crystal & case & functional & remark & segregation energy from a substitutional site in bulk W (negative if bound) [eV] \\
\hline
Si solute at the Σ5(210)[001] STGB in bcc W & substituting on the most open W site, one solute atom per 0.90 nm² & r2SCAN & this method missed its lab check & -0.10 \\